DFT results

compound  case  method  remark  result
the aqueous equilibrium [WO2(OH)2(H2O)2] + C6H8O7 ⇌ [WO(C6H6O7)(OH)2] + 3 H2O  ligand, in any protonation state: citrate  ωB97M-V/SMD//B3LYP-D4 with 12 explicit outer waters  not checked against measurements, and ωB97M-V/SMD's mean absolute error on binding constants is 1.8 log units  log10 of the equilibrium constant at 25 °C 4.4; standard Gibbs energy of reaction at 25 °C -25.1 kJ/mol
reaction [Zr(OH)2(H2O)6]²⁺ + H4SiO4 ⇌ [Zr(H3SiO4)(OH)(H2O)6]²⁺ + H2O in aqueous solution  ligand, in any protonation state: silicate  r²SCAN-D4/SMD//B3LYP-D4 with no outer waters  not checked against measurements, and ωB97M-V/SMD's mean absolute error on binding constants is 8.1 log units  log10 of the equilibrium constant at 25 °C 1.8
binding of neutral C2H4O2 to [Zr(C2H3O2)(OH)3(H2O)2] in water yielding [Zr(C2H3O2)2(OH)2(H2O)] and 2 H2O  ligand, in any protonation state: acetate  DLPNO-CCSD(T)/CBS//B3LYP-D4 plus ωB97M-V/SMD solvation with no outer waters  not checked against measurements, and ωB97M-V/SMD's mean absolute error on binding constants is 8.1 log units  log10 of the equilibrium constant at 25 °C 5.5
binding of neutral C2H6O2 to [Ti(OH)4(H2O)2] in water yielding [Ti(C2H5O2)(OH)3] and 3 H2O  ligand, in any protonation state: ethylene glycol  PBE0-D3(BJ)/SMD//B3LYP-D4 with no outer waters  not checked against measurements, and ωB97M-V/SMD's mean absolute error on binding constants is 8.1 log units  log10 of the equilibrium constant at 25 °C 6.0
aqueous-phase ligand substitution ([SbCl(OH)5]⁻ + Cl⁻ + H⁺ ⇄ [SbCl2(OH)4]⁻ + H2O)  -  ωB97M-V/SMD//B3LYP-D4 with no outer waters and a literature proton hydration energy  not checked against measurements, and ωB97M-V/SMD's mean absolute error on binding constants is 8.1 log units  log10 of the equilibrium constant at 25 °C 4.8; standard Gibbs energy of reaction at 25 °C -27.4 kJ/mol
reaction [MoO2(C2H3O2)(OH)(H2O)2] + C2H4O2 ⇌ [MoO2(C2H3O2)(C2H4O2)(OH)(H2O)] + H2O in aqueous solution  ligand, in any protonation state: acetate  PBE0-D3(BJ)/SMD//B3LYP-D4 with 12 explicit outer waters  not checked against measurements, and ωB97M-V/SMD's mean absolute error on binding constants is 1.8 log units  log10 of the equilibrium constant at 25 °C -3.8
addition of H⁺ and Cl⁻ to neutral [TaCl(OH)4(H2O)] in water to form [TaCl2(OH)3(H2O)] with elimination of H2O  -  DLPNO-CCSD(T)/CBS//B3LYP-D4 plus ωB97M-V/SMD solvation with no outer waters and a literature proton hydration energy  not checked against measurements, and ωB97M-V/SMD's mean absolute error on binding constants is 8.1 log units  log10 of the equilibrium constant at 25 °C 5.8
reaction [TaO(OH)3(H2O)2] + H4SiO4 ⇌ [Ta(H3SiO4)(OH)4(H2O)] + H2O in aqueous solution  ligand, in any protonation state: silicate  ωB97M-V/C-PCM//B3LYP-D4 with no outer waters  not checked against measurements, and ωB97M-V/SMD's mean absolute error on binding constants is 8.1 log units  log10 of the equilibrium constant at 25 °C 8.3
formation of [Sn(NO3)(OH)3(H2O)2] from [Sn(OH)4(H2O)2], NO3⁻ and H⁺ in aqueous solution with release of H2O  ligand, in any protonation state: nitrate  LC-ωPBE-D3(BJ)/SMD//B3LYP-D4 with no outer waters and a literature proton hydration energy  not checked against measurements, and ωB97M-V/SMD's mean absolute error on binding constants is 8.1 log units  log10 of the equilibrium constant at 25 °C 1.8
binding of neutral C2H4O3 to [Ti(OH)4(H2O)2] in water yielding [Ti(C2H3O3)(OH)3(H2O)] and 2 H2O  ligand, in any protonation state: glycolate  PBE0-D3(BJ)/SMD//B3LYP-D4 with no outer waters  not checked against measurements, and ωB97M-V/SMD's mean absolute error on binding constants is 8.1 log units  log10 of the equilibrium constant at 25 °C 8.1
reaction [Sn(OH)4(H2O)2] + NH3 ⇌ [Sn(NH3)(OH)4(H2O)] + H2O in aqueous solution  -  ωB97M-V/SMD//B3LYP-D4 with 12 explicit outer waters plus a DLPNO-CCSD(T) correction found without them  not checked against measurements, and ωB97M-V/SMD's mean absolute error on binding constants is 1.8 log units  log10 of the equilibrium constant at 25 °C 6.0
reaction [MoO2(C3H3O4)(OH)(H2O)] + C3H4O4 ⇌ [MoO2(C3H3O4)2(H2O)] + H2O in aqueous solution  ligand, in any protonation state: malonate  PBE0-D3(BJ)/SMD//B3LYP-D4 with no outer waters  not checked against measurements, and ωB97M-V/SMD's mean absolute error on binding constants is 8.1 log units  log10 of the equilibrium constant at 25 °C -1.4
reaction [Hf(OH)4(H2O)2] + H4SiO4 ⇌ [Hf(H3SiO4)(OH)3(H2O)2] + H2O in aqueous solution  ligand, in any protonation state: silicate  PBE0-D3(BJ)/SMD//B3LYP-D4 with no outer waters  not checked against measurements, and ωB97M-V/SMD's mean absolute error on binding constants is 8.1 log units  log10 of the equilibrium constant at 25 °C 4.4
equilibrium in water between reactants [B(OH)4]⁻ + H2O2 and products [B(HO2)(OH)3]⁻ + H2O  ligand, in any protonation state: peroxide  ωB97M-V/C-PCM//B3LYP-D4 with no outer waters  not checked against measurements, and ωB97M-V/SMD's mean absolute error on binding constants is 8.1 log units  log10 of the equilibrium constant at 25 °C 3.7
aqueous equilibrium [ZrF2(OH)2(H2O)2] + HF + H2O ⇌ [ZrF3(OH)(H2O)4]  -  ωB97M-V/C-PCM//B3LYP-D4 with no outer waters  not checked against measurements, and ωB97M-V/SMD's mean absolute error on binding constants is 8.1 log units  log10 of the equilibrium constant at 25 °C 5.2
aqueous equilibrium [GeCl2(OH)2(H2O)] + Cl⁻ + H⁺ ⇌ [GeCl3(OH)] + 2 H2O  -  ωB97M-V/C-PCM//B3LYP-D4 with no outer waters and a literature proton hydration energy  not checked against measurements, and ωB97M-V/SMD's mean absolute error on binding constants is 8.1 log units  log10 of the equilibrium constant at 25 °C -0.5
reaction [WO2(C2H4O2)(OH)2(H2O)] + C2H4O2 ⇌ [WO2(C2H4O2)2(OH)2] + H2O in aqueous solution  ligand, in any protonation state: acetate  r²SCAN-D4/SMD//B3LYP-D4 with 12 explicit outer waters  not checked against measurements, and ωB97M-V/SMD's mean absolute error on binding constants is 1.8 log units  log10 of the equilibrium constant at 25 °C -2.3
reaction [TiF3(OH)(H2O)2] + HF ⇌ [TiF4(H2O)2] + H2O in aqueous solution  -  LC-ωPBE-D3(BJ)/SMD//B3LYP-D4 with no outer waters  not checked against measurements, and ωB97M-V/SMD's mean absolute error on binding constants is 8.1 log units  log10 of the equilibrium constant at 25 °C 7.7
equilibrium in water between reactants [TaF2(OH)4]⁻ + HF and products [TaOF3(OH)(H2O)]⁻ + H2O  -  DLPNO-CCSD(T)/CBS//B3LYP-D4 plus ωB97M-V/SMD solvation with no outer waters  not checked against measurements, and ωB97M-V/SMD's mean absolute error on binding constants is 8.1 log units  log10 of the equilibrium constant at 25 °C 13.4
the aqueous equilibrium [WO2(OH)2(H2O)2] + C2H5NO2 ⇌ [WO2(C2H4NO2)(OH)(H2O)] + 2 H2O  ligand, in any protonation state: acetohydroxamate  r²SCAN-D4/SMD//B3LYP-D4 with no outer waters  not checked against measurements, and ωB97M-V/SMD's mean absolute error on binding constants is 8.1 log units  log10 of the equilibrium constant at 25 °C 7.7
equilibrium in water between reactants [MoOF4(H2O)]⁻ + HF and products [MoF5(OH)]⁻ + H2O  -  ωB97M-V/SMD//B3LYP-D4 with no outer waters  not checked against measurements, and ωB97M-V/SMD's mean absolute error on binding constants is 8.1 log units  log10 of the equilibrium constant at 25 °C -9.6; standard Gibbs energy of reaction at 25 °C 54.6 kJ/mol
[SiO2(OH)2]²⁻ + C6H6O ⇌ [SiO2(C6H5O)(OH)]²⁻ + H2O in water  ligand, in any protonation state: phenolate  r²SCAN-D4/SMD//B3LYP-D4 with no outer waters  not checked against measurements, and ωB97M-V/SMD's mean absolute error on binding constants is 8.1 log units  log10 of the equilibrium constant at 25 °C -0.9
reaction [MoF(OH)3(H2O)2] + HF ⇌ [MoF2(OH)2(H2O)2] + H2O in aqueous solution  -  LC-ωPBE-D3(BJ)/SMD//B3LYP-D4 with no outer waters  not checked against measurements, and ωB97M-V/SMD's mean absolute error on binding constants is 8.1 log units  log10 of the equilibrium constant at 25 °C 8.2
[MoO4]²⁻ + C2H5NO2 ⇌ [MoO3(C2H3NO2)]²⁻ + H2O in water  ligand, in any protonation state: acetohydroxamate  ωB97M-V/SMD//B3LYP-D4 with no outer waters  not checked against measurements, and ωB97M-V/SMD's mean absolute error on binding constants is 8.1 log units  log10 of the equilibrium constant at 25 °C 0.3; standard Gibbs energy of reaction at 25 °C -1.8 kJ/mol
reaction [BF2(OH)(H2O)] + HF ⇌ [BF3(H2O)] + H2O in aqueous solution  -  ωB97M-V/SMD//B3LYP-D4 with 12 explicit outer waters plus a DLPNO-CCSD(T) correction found without them  not checked against measurements, and ωB97M-V/SMD's mean absolute error on binding constants is 1.8 log units  log10 of the equilibrium constant at 25 °C 2.9
the aqueous equilibrium [TeO(HO2)2(OH)3]⁻ + H2O2 ⇌ [TeO(HO2)3(OH)2]⁻ + H2O  ligand, in any protonation state: peroxide  r²SCAN-D4/SMD//B3LYP-D4 with 12 explicit outer waters  not checked against measurements, and ωB97M-V/SMD's mean absolute error on binding constants is 1.8 log units  log10 of the equilibrium constant at 25 °C -3.8
reaction [As(OH)3] + H4SiO4 ⇌ [As(H3SiO4)(OH)2] + H2O in aqueous solution  ligand, in any protonation state: silicate  ωB97M-V/SMD//B3LYP-D4 with 12 explicit outer waters  not checked against measurements, and ωB97M-V/SMD's mean absolute error on binding constants is 1.8 log units; a structure keeps a stray imaginary mode  log10 of the equilibrium constant at 25 °C 0.9; standard Gibbs energy of reaction at 25 °C -5.3 kJ/mol
aqueous-phase association [MoO(OH)3(H2O)] + HF ⇌ [MoOF(OH)2(H2O)2]  -  r²SCAN-D4/SMD//B3LYP-D4 with 12 explicit outer waters  not checked against measurements, and ωB97M-V/SMD's mean absolute error on binding constants is 1.8 log units  log10 of the equilibrium constant at 25 °C 3.9
the aqueous equilibrium [Zr(OH)2(H2O)6]²⁺ + C2H2O4 ⇌ [Zr(C2O4)(H2O)6]²⁺ + 2 H2O  ligand, in any protonation state: oxalate  LC-ωPBE-D3(BJ)/SMD//B3LYP-D4 with no outer waters  not checked against measurements, and ωB97M-V/SMD's mean absolute error on binding constants is 8.1 log units  log10 of the equilibrium constant at 25 °C 11.8
equilibrium in water between reactants [VOF4(H2O)]⁻ + HF and products [VF5(OH)]⁻ + H2O  -  PBE0-D3(BJ)/SMD//B3LYP-D4 with no outer waters  not checked against measurements, and ωB97M-V/SMD's mean absolute error on binding constants is 8.1 log units  log10 of the equilibrium constant at 25 °C -14.7
aqueous equilibrium [TiO(H2O)5]²⁺ + Cl⁻ + H⁺ ⇌ [TiCl(OH)(H2O)4]²⁺ + H2O  -  PBE0-D3(BJ)/SMD//B3LYP-D4 with no outer waters and a literature proton hydration energy  not checked against measurements, and ωB97M-V/SMD's mean absolute error on binding constants is 8.1 log units  log10 of the equilibrium constant at 25 °C 0.8
[Sn(HO2)(OH)5]²⁻ + H2O2 ⇌ [Sn(HO2)2(OH)4]²⁻ + H2O in water  ligand, in any protonation state: peroxide  ωB97M-V/C-PCM//B3LYP-D4 with no outer waters  not checked against measurements, and ωB97M-V/SMD's mean absolute error on binding constants is 8.1 log units  log10 of the equilibrium constant at 25 °C 3.0